FrRbCuAgTe₂ in C2/m, monoclinic was studied in HSEsol, where its effective mass of electrons equals 0.14 m0.